Within LDA on r2SCAN+rVV10 geometries, a vacancy of Pb paired with a vacancy of O at the 180° domain wall on (100) in tetragonal PbTiO3 (a and b fixed to the SrTiO3 lattice, charge state 0, defect pair at (0, 0, 0) and (-0.5, -0.5, 0) in the nonpolar parent cell, wall area 65 Å² per pair, wall kept planar during motion) (remark: not checked against measurements; may not be converged with the cell's length) is found to have a clean-wall barrier for an equal wall area of 0.360 eV.